Simulation summary

crystal	space group	system	functional	theoretical gap between filled and empty levels [eV]
trigonal MoSnSi	P3₂12	Bi replacing Sn, 1 in 9	GGA-PBEsol	0.000
rhombohedral InAlO₃	R32	neutral F at an interstitial site, 40-atom cell	LDA	0.979